First-principles data

## Ca2AlTaO6 (space group P2_1/c), at T = 600 K
r2SCAN results
lattice thermal conductivity: 3.6 W/(m K)
isotopically pure lattice thermal conductivity: 3.6 W/(m K)
lattice thermal conductivity in 100 nm grains: 3.0 W/(m K)
lattice thermal diffusivity: 1.0 mm²/s
isochoric heat capacity: 3.45 MJ/(m³ K)
heat capacity weighted anharmonic linewidth percent of frequency: 4.3